Relaxed structures from a DFT study of interstitial Ni at the In core of the 90° Shockley partial in InP (F-43m)

They can include metastable forms and reference structures, such as a clean host or a free molecule. Learned potentials proposed many of the starting structures, and made any amorphous part.

The defect in the dipole's cell (In288NiP288), relaxed in r2SCAN:
577
Lattice="20.4103 -20.5032 0.021 22.9027 20.5032 -0.0398 0 0 16.707" pbc="T T T"
P 11.416 -10.668 0.019
In 21.086 -9.821 0.005
In 28.274 -9.824 0.006
P 21.135 -7.26 0.005
P 28.301 -7.268 0.009
In 8.944 -6.379 0.011
In 23.544 -6.394 0.005
In 30.701 -6.435 0.028
P 30.782 -3.868 0.012
P 37.691 -3.935 0
P 8.838 -3.828 0.002
P 16.484 -3.841 -0.003
P 23.695 -3.833 -0.001
In 18.931 -2.985 -0.001
In 26.102 -2.957 -0.006
P 19.378 -0.452 -0.009
P 3.521 -0.443 0.036
P 36.874 2.934 -0.008
P 22.072 2.993 -0.006
P 14.986 3.116 0.004
In 17.369 3.901 0.003
In 24.488 3.868 -0.01
P 17.434 6.442 0.013
P 24.597 6.422 -0.004
P 31.882 6.361 0.038
In 12.646 7.226 -0.01
In 19.825 7.281 0.001
In 27.018 7.266 0.001
In 34.306 7.252 -0.008
P 12.642 9.772 -0.003
P 19.836 9.831 0.007
P 27.05 9.826 -0.006
In 15.034 10.614 0.039
In 22.232 10.693 -0.008
In 29.469 10.681 0.006
P 22.18 13.25 -0.015
P 29.433 13.241 -0.019
In 17.387 14.019 -0.001
In 24.584 14.104 -0.023
In 19.637 17.49 -0.033
In 31.867 3.782 0.113
P 15.002 13.165 0.092
In 14.651 0.596 0.157
In 33.184 -3.09 0.289
P 33.933 -0.618 0.901
In 12.125 0.46 1.235
P 36.006 -0.631 1.742
P 12.738 -3.708 1.935
In 12.67 -6.289 2.03
P 30.054 -0.499 2.007
In 25.394 0.449 1.994
In 40.851 0.447 2.036
In 6.723 3.914 2.036
In 23.224 17.512 2.045
P 22.846 20.059 2.04
P 17.619 -17.509 2.087
In 20.029 -16.648 2.092
P 19.908 -14.094 2.092
P 27.071 -14.045 2.068
In 15.028 -13.267 2.097
In 22.315 -13.24 2.093
P 15.035 -10.688 2.092
P 22.282 -10.682 2.09
P 29.445 -10.691 2.088
In 31.854 -9.907 2.096
In 10.214 -9.764 2.113
In 17.462 -9.823 2.095
In 24.68 -9.816 2.094
P 31.843 -7.367 2.097
P 17.517 -7.256 2.099
P 24.718 -7.261 2.09
P 10.231 -7.179 2.097
In 19.943 -6.403 2.094
In 27.119 -6.421 2.091
P 27.228 -3.862 2.079
P 5.218 -3.817 2.098
P 20.101 -3.842 2.098
In 36.514 -3.145 2.103
In 22.524 -2.964 2.083
In 29.624 -3.04 2.097
In 7.641 -2.913 2.125
In 15.267 -2.924 2.058
P 15.929 -0.44 2.114
P 22.954 -0.424 2.061
In 4.767 0.431 2.098
In 18.301 0.43 2.108
P 11.36 2.941 2.074
P 4.368 2.977 2.063
P 18.505 2.987 2.09
P 25.71 2.996 2.065
In 35.543 3.72 2.079
In 28.164 3.827 2.074
In 13.731 3.875 2.088
In 20.898 3.858 2.088
P 35.505 6.317 2.067
P 13.817 6.424 2.096
P 21.003 6.413 2.09
P 28.242 6.394 2.083
In 16.219 7.239 2.102
In 30.676 7.241 2.132
In 9.065 7.266 2.053
In 23.403 7.282 2.087
P 16.234 9.789 2.121
P 23.434 9.841 2.083
P 30.704 9.822 2.095
In 18.624 10.652 2.097
In 25.844 10.699 2.081
P 18.581 13.207 2.096
P 25.809 13.26 2.069
In 20.967 14.082 2.076
In 28.225 14.128 2.072
P 20.837 16.639 2.056
In 34.223 -6.545 2.226
P 7.21 -0.381 2.196
P 33.033 2.884 2.251
P 34.166 -4.005 2.41
In 32.356 0.415 2.651
Ni 10.986 1.199 3.372
P 12.346 -0.444 3.862
In 28.834 0.429 4.04
In 37.086 0.426 3.99
P 13.861 -7.184 4.148
In 11.616 -2.888 4.108
P 26.451 -0.437 4.133
P 39.565 -0.439 4.052
In 1.144 0.436 4.145
P 36.846 2.969 4.148
In 39.286 3.838 4.128
P 10.249 6.467 4.148
P 24.441 16.653 4.137
In 19.638 17.525 4.132
P 21.221 -17.518 4.178
In 23.622 -16.659 4.183
P 16.274 -14.106 4.178
P 23.501 -14.104 4.181
In 18.694 -13.246 4.178
In 25.894 -13.243 4.177
P 11.42 -10.68 4.192
P 18.675 -10.686 4.177
P 25.849 -10.691 4.179
In 28.248 -9.873 4.177
In 13.833 -9.768 4.17
In 21.088 -9.83 4.178
P 21.139 -7.271 4.176
P 28.247 -7.331 4.18
In 30.66 -6.596 4.191
In 16.31 -6.362 4.181
In 23.543 -6.398 4.175
In 9.029 -6.242 4.187
P 30.642 -4.071 4.168
P 37.704 -3.906 4.205
P 16.431 -3.797 4.185
P 23.687 -3.842 4.169
P 9.055 -3.639 4.185
In 3.941 -2.981 4.176
In 18.9 -2.963 4.178
In 26.093 -2.984 4.165
P 3.551 -0.439 4.161
P 19.372 -0.433 4.238
In 14.73 0.401 4.187
In 21.8 0.44 4.18
In 8.521 0.68 4.178
P 29.357 2.949 4.185
P 14.917 2.969 4.153
P 22.088 2.992 4.169
P 7.796 3.157 4.171
In 17.306 3.832 4.171
In 10.207 3.91 4.171
In 24.505 3.86 4.158
P 17.403 6.389 4.188
P 24.615 6.423 4.167
P 31.878 6.352 4.243
In 34.309 7.237 4.162
In 12.642 7.279 4.176
In 19.798 7.25 4.177
In 27.034 7.284 4.167
P 12.637 9.82 4.181
P 19.825 9.806 4.18
P 27.078 9.853 4.164
In 15.045 10.609 4.216
In 22.22 10.679 4.172
In 29.5 10.735 4.173
P 22.175 13.237 4.163
P 29.507 13.316 4.154
In 17.392 14.041 4.19
In 24.577 14.098 4.155
In 31.85 3.774 4.333
P 15.025 13.149 4.267
In 32.929 -3.128 4.49
P 32.257 -0.637 5.127
In 11.01 0.614 5.85
P 30.179 -0.632 5.95
P 36.123 -0.503 6.136
In 40.822 0.433 6.141
In 29.585 -3.126 6.241
In 7.625 -2.883 6.243
P 7.132 -0.363 6.168
In 4.72 0.431 6.245
In 25.365 0.463 6.249
In 28.13 3.858 6.246
In 9.061 7.285 6.238
P 25.811 13.254 6.24
In 20.973 14.096 6.248
In 28.226 14.124 6.236
P 20.836 16.655 6.224
In 23.225 17.526 6.222
P 22.853 20.074 6.183
P 17.596 -17.518 6.259
In 20.015 -16.66 6.264
P 19.898 -14.103 6.269
P 27.069 -14.032 6.291
In 15.07 -13.223 6.266
In 22.307 -13.249 6.27
P 15.052 -10.657 6.254
P 22.274 -10.69 6.27
P 29.445 -10.672 6.273
In 31.851 -9.88 6.295
In 10.216 -9.767 6.279
In 17.478 -9.813 6.263
In 24.672 -9.823 6.264
P 17.53 -7.253 6.254
P 24.705 -7.27 6.267
P 31.844 -7.338 6.304
P 10.231 -7.181 6.273
In 19.954 -6.402 6.263
In 27.108 -6.449 6.27
In 12.675 -6.313 6.265
P 27.192 -3.895 6.264
P 5.217 -3.821 6.256
P 20.107 -3.847 6.255
P 12.751 -3.731 6.267
In 36.507 -3.05 6.276
In 22.53 -2.973 6.26
In 15.253 -2.914 6.3
P 22.961 -0.435 6.265
In 18.13 0.434 6.311
P 4.361 2.982 6.264
P 18.484 2.98 6.262
P 25.691 3.007 6.257
P 11.431 3.105 6.261
In 20.89 3.844 6.253
In 35.636 3.844 6.278
In 6.71 3.929 6.288
In 13.83 3.883 6.254
P 13.837 6.433 6.252
P 20.999 6.405 6.262
P 28.232 6.417 6.263
P 35.555 6.404 6.253
In 16.233 7.253 6.279
In 23.402 7.273 6.254
In 30.663 7.268 6.306
P 16.242 9.801 6.303
P 23.435 9.833 6.257
P 30.7 9.841 6.268
In 18.635 10.651 6.269
In 25.847 10.693 6.251
P 18.594 13.202 6.268
In 34.236 -6.532 6.371
P 15.67 -0.378 6.413
P 33.217 2.939 6.432
P 34.191 -3.988 6.487
In 33.845 0.464 6.822
P 10.536 -0.468 8.086
In 29.134 0.436 8.193
In 37.361 0.403 8.168
P 13.899 -7.239 8.328
In 16.337 -6.398 8.349
P 8.85 -3.807 8.35
P 16.489 -3.844 8.344
In 26.104 -2.959 8.346
In 11.283 -2.943 8.256
P 19.374 -0.452 8.345
P 39.747 -0.454 8.273
P 26.649 -0.431 8.262
In 1.139 0.429 8.328
In 8.145 0.442 8.347
In 21.775 0.445 8.331
P 36.875 2.935 8.345
P 7.921 3.015 8.333
P 22.073 2.994 8.347
P 29.392 2.978 8.313
In 24.489 3.869 8.343
In 39.289 3.852 8.321
P 24.599 6.424 8.349
P 10.244 6.473 8.332
In 12.653 7.256 8.341
In 34.305 7.252 8.345
P 12.646 9.797 8.349
P 27.052 9.831 8.347
In 22.238 10.699 8.345
P 22.187 13.256 8.338
P 29.439 13.252 8.334
In 24.592 14.112 8.329
P 24.461 16.669 8.31
In 19.64 17.494 8.32
P 21.206 -17.522 8.356
In 23.599 -16.655 8.365
P 16.277 -14.093 8.359
P 23.504 -14.095 8.36
In 18.698 -13.237 8.359
In 25.881 -13.18 8.362
P 11.416 -10.669 8.373
P 18.673 -10.676 8.356
P 25.865 -10.635 8.36
In 13.844 -9.807 8.352
In 21.088 -9.822 8.358
In 28.273 -9.814 8.358
P 21.138 -7.261 8.356
P 28.301 -7.26 8.362
In 8.949 -6.364 8.361
In 23.546 -6.395 8.357
In 30.702 -6.433 8.381
P 30.782 -3.866 8.365
P 37.694 -3.929 8.353
P 23.697 -3.834 8.351
In 3.97 -2.969 8.352
In 18.934 -2.985 8.351
P 3.578 -0.427 8.361
P 15.009 3.114 8.357
In 10.281 3.934 8.353
In 17.384 3.905 8.359
P 17.443 6.448 8.366
P 31.882 6.361 8.392
In 19.834 7.287 8.354
In 27.019 7.27 8.354
P 19.843 9.837 8.36
In 15.041 10.628 8.392
In 29.471 10.689 8.358
P 15.006 13.177 8.446
In 17.392 14.026 8.352
In 14.555 0.601 8.537
In 31.866 3.782 8.466
In 33.185 -3.088 8.643
P 33.934 -0.617 9.254
In 12.07 0.603 9.813
P 36.007 -0.629 10.095
P 12.762 -3.73 10.282
In 25.396 0.449 10.345
P 17.617 -17.509 10.44
In 20.026 -16.648 10.445
P 19.907 -14.093 10.445
P 27.071 -14.046 10.43
In 15.029 -13.27 10.45
In 22.313 -13.238 10.447
P 15.037 -10.693 10.445
P 22.282 -10.68 10.445
P 29.442 -10.666 10.447
In 17.463 -9.826 10.447
P 24.718 -7.258 10.446
P 10.23 -7.175 10.448
In 19.946 -6.404 10.446
In 27.12 -6.42 10.447
In 12.675 -6.308 10.38
P 27.228 -3.861 10.434
P 20.104 -3.844 10.449
In 22.527 -2.964 10.435
In 15.286 -2.928 10.408
P 30.054 -0.499 10.361
P 22.957 -0.425 10.41
In 40.859 0.448 10.381
P 4.378 2.981 10.425
P 11.421 3.033 10.413
P 18.51 2.984 10.446
P 25.71 2.996 10.418
In 35.542 3.719 10.432
In 28.164 3.828 10.427
In 6.736 3.912 10.396
In 13.782 3.943 10.418
In 20.901 3.857 10.443
P 35.505 6.316 10.42
P 21.005 6.414 10.444
P 28.242 6.395 10.435
P 13.837 6.477 10.448
In 9.052 7.298 10.412
In 23.405 7.283 10.441
P 23.436 9.842 10.437
P 30.704 9.824 10.447
In 25.847 10.701 10.435
P 18.586 13.216 10.449
P 25.812 13.263 10.423
In 20.972 14.088 10.429
In 28.228 14.131 10.427
P 20.84 16.644 10.409
In 23.228 17.515 10.397
P 22.857 20.062 10.373
In 31.856 -9.898 10.452
In 10.214 -9.761 10.465
In 24.679 -9.812 10.453
P 31.843 -7.359 10.453
P 17.52 -7.26 10.45
P 5.224 -3.813 10.453
In 36.515 -3.142 10.456
In 29.624 -3.04 10.451
In 7.648 -2.912 10.478
P 15.911 -0.44 10.458
In 4.766 0.434 10.463
In 18.285 0.427 10.457
In 30.676 7.243 10.484
In 16.243 7.263 10.454
P 16.244 9.809 10.475
In 18.634 10.663 10.45
In 34.224 -6.54 10.58
P 7.218 -0.374 10.558
P 33.033 2.884 10.604
P 34.167 -4.001 10.764
In 32.356 0.415 11.005
P 12.344 -0.437 12.181
In 37.088 0.425 12.342
In 11.646 -2.895 12.437
P 39.569 -0.438 12.398
In 28.835 0.429 12.393
P 21.216 -17.519 12.531
In 23.614 -16.656 12.536
P 16.272 -14.107 12.532
P 23.498 -14.102 12.536
In 18.692 -13.246 12.532
In 25.892 -13.244 12.538
P 11.419 -10.681 12.544
P 18.674 -10.686 12.532
P 25.848 -10.692 12.537
In 28.246 -9.871 12.543
In 13.835 -9.775 12.523
In 21.087 -9.829 12.533
P 21.139 -7.27 12.531
P 28.246 -7.328 12.539
P 13.865 -7.192 12.5
In 30.66 -6.596 12.549
In 16.314 -6.37 12.532
In 23.542 -6.396 12.531
In 9.031 -6.236 12.541
P 30.642 -4.071 12.524
P 16.439 -3.807 12.536
P 23.687 -3.84 12.524
P 9.066 -3.629 12.539
In 3.937 -2.99 12.531
In 18.906 -2.967 12.531
In 26.093 -2.983 12.52
P 3.529 -0.448 12.506
P 26.451 -0.437 12.486
In 1.127 0.434 12.493
In 14.73 0.404 12.536
In 21.805 0.44 12.528
P 29.357 2.949 12.538
P 14.919 2.974 12.491
P 22.09 2.991 12.524
P 36.845 2.968 12.502
P 7.861 3.12 12.5
In 17.309 3.831 12.525
In 39.283 3.837 12.482
In 10.257 3.943 12.508
In 24.506 3.86 12.511
P 17.405 6.389 12.541
P 24.615 6.423 12.521
P 10.251 6.484 12.494
In 19.8 7.25 12.531
In 34.308 7.236 12.515
In 12.649 7.287 12.536
In 27.034 7.284 12.521
P 12.638 9.827 12.537
P 19.825 9.806 12.534
P 27.079 9.852 12.518
In 22.22 10.678 12.526
In 29.501 10.735 12.527
P 22.173 13.235 12.517
P 29.509 13.316 12.508
In 17.392 14.042 12.544
In 24.574 14.094 12.509
P 24.436 16.649 12.491
In 19.638 17.525 12.485
P 37.704 -3.905 12.558
P 19.379 -0.437 12.578
P 31.878 6.352 12.596
In 15.047 10.612 12.571
P 15.025 13.152 12.622
In 8.346 0.601 12.675
In 31.85 3.773 12.686
In 32.928 -3.128 12.845
P 32.257 -0.637 13.482
In 10.833 0.584 13.924
P 30.179 -0.632 14.305
P 36.125 -0.504 14.488
In 40.813 0.431 14.494
P 22.841 20.07 14.533
P 17.591 -17.52 14.613
In 20.008 -16.66 14.617
P 19.895 -14.103 14.623
P 27.074 -14.063 14.637
In 15.07 -13.223 14.621
In 22.303 -13.248 14.624
P 15.051 -10.657 14.61
P 22.272 -10.689 14.624
P 29.446 -10.691 14.631
In 10.216 -9.768 14.631
In 17.477 -9.814 14.618
In 24.669 -9.822 14.619
P 17.529 -7.254 14.611
P 24.703 -7.269 14.621
P 10.231 -7.182 14.626
In 19.952 -6.402 14.617
In 27.107 -6.448 14.628
In 12.675 -6.314 14.611
P 27.191 -3.894 14.62
P 5.201 -3.844 14.609
P 20.107 -3.847 14.611
P 12.753 -3.732 14.61
In 29.585 -3.126 14.596
In 36.506 -3.052 14.631
In 22.529 -2.972 14.615
In 7.613 -2.916 14.604
In 15.258 -2.929 14.648
P 6.989 -0.429 14.612
P 22.961 -0.435 14.616
In 4.62 0.425 14.626
In 25.366 0.463 14.602
P 4.364 2.982 14.607
P 11.41 3.015 14.569
P 18.483 2.979 14.618
P 25.691 3.007 14.611
In 13.798 3.847 14.591
In 20.889 3.843 14.608
In 35.635 3.844 14.631
In 6.734 3.891 14.615
In 28.13 3.857 14.6
P 13.827 6.404 14.604
P 20.996 6.402 14.618
P 28.232 6.417 14.617
P 35.554 6.404 14.606
In 16.221 7.239 14.631
In 9.065 7.262 14.604
In 23.4 7.268 14.608
P 23.431 9.828 14.611
P 30.7 9.84 14.622
In 18.628 10.644 14.623
In 25.842 10.683 14.606
P 18.59 13.196 14.622
P 25.8 13.243 14.595
In 20.968 14.091 14.602
In 28.215 14.106 14.59
P 20.831 16.651 14.577
In 23.22 17.521 14.576
In 31.85 -9.887 14.655
P 31.843 -7.345 14.661
In 34.234 -6.536 14.726
P 15.7 -0.395 14.738
In 18.152 0.431 14.652
In 30.663 7.267 14.66
P 16.236 9.789 14.656
P 34.19 -3.991 14.842
P 33.217 2.939 14.785
In 33.846 0.463 15.176
P 10.529 -0.504 16.246
In 29.133 0.437 16.547
In 37.361 0.402 16.523
In 11.261 -2.946 16.589
P 39.746 -0.456 16.63
P 26.647 -0.43 16.617
P 21.204 -17.522 16.705
In 23.599 -16.656 16.71
P 16.276 -14.093 16.714
P 23.502 -14.096 16.711
In 18.696 -13.237 16.714
In 25.884 -13.191 16.704
P 18.672 -10.676 16.712
P 25.866 -10.643 16.708
In 13.842 -9.799 16.706
P 13.893 -7.229 16.684
In 16.333 -6.396 16.704
In 3.961 -2.979 16.704
In 1.099 0.427 16.694
In 8.17 0.391 16.7
In 21.779 0.444 16.685
P 7.884 2.964 16.683
P 29.392 2.978 16.667
In 10.244 3.845 16.68
In 39.288 3.852 16.677
P 10.25 6.403 16.682
P 24.451 16.66 16.664
